{"formula": "C15H14N2OS2", "sg": "P-1", "xc": "r2SCAN+rVV10 shifted to the HSE06 gap", "refractive index at long wavelengths": 1.87, "electronic permittivity": 3.48, "refractive index at 589 nm": 1.95, "birefringence at long wavelengths": 0.384, "birefringence at 589 nm": 0.483, "Abbe number": 11}
{"formula": "monoclinic C11H14ClNO2", "sg": "P2_1, monoclinic", "xc": "r2SCAN+rVV10 shifted to the HSE06 gap", "refractive index at long wavelengths": 1.70, "electronic permittivity": 2.89, "refractive index at 589 nm": 1.73, "birefringence at long wavelengths": 0.169, "birefringence at 589 nm": 0.187, "Abbe number": 31}
{"formula": "monoclinic SrLaAuS3", "sg": "P2_1/m, monoclinic", "xc": "r2SCAN+rVV10 shifted to the HSE06 gap", "refractive index at long wavelengths": 2.56, "electronic permittivity": 6.54, "refractive index at 589 nm": 2.85, "birefringence at long wavelengths": 0.149, "birefringence at 589 nm": 0.333, "onset of direct absorption at 1 per μm [eV]": 1.14}
{"formula": "monoclinic C3H10N2O3", "sg": "P2_1/c, monoclinic", "xc": "r2SCAN+rVV10 shifted to the HSE06 gap", "refractive index at long wavelengths": 1.58, "electronic permittivity": 2.50, "refractive index at 589 nm": 1.59, "birefringence at long wavelengths": 0.082, "birefringence at 589 nm": 0.087, "Abbe number": 66}
{"formula": "monoclinic CsCdIBr2", "sg": "P2_1/m, monoclinic", "xc": "r2SCAN+rVV10 shifted to the HSE06 gap", "refractive index at long wavelengths": 1.86, "electronic permittivity": 3.47, "refractive index at 589 nm": 1.91, "birefringence at long wavelengths": 0.076, "birefringence at 589 nm": 0.090, "Abbe number": 23}
{"formula": "trigonal MgNiCoF6", "sg": "P-31c, trigonal", "xc": "r2SCAN+U shifted to the HSE06 gap", "refractive index at long wavelengths": 1.50, "electronic permittivity": 2.26, "refractive index at 589 nm": 1.51, "birefringence at long wavelengths": 0.025, "birefringence at 589 nm": 0.026, "Abbe number": 75}
{"formula": "orthorhombic PrOsH5", "sg": "Cmcm, orthorhombic", "xc": "r2SCAN shifted to the HSE06 gap", "refractive index at long wavelengths": 2.68, "electronic permittivity": 7.19, "refractive index at 589 nm": 2.93, "birefringence at long wavelengths": 0.249, "birefringence at 589 nm": 0.511, "onset of direct absorption at 1 per μm [eV]": 2.54}
{"formula": "hexagonal PrTbH2I4", "sg": "P-6m2, hexagonal", "xc": "r2SCAN+rVV10 shifted to the HSE06 gap", "refractive index at long wavelengths": 2.30, "electronic permittivity": 5.30, "refractive index at 589 nm": 2.41, "birefringence at long wavelengths": 0.023, "birefringence at 589 nm": 0.035, "Abbe number": 16}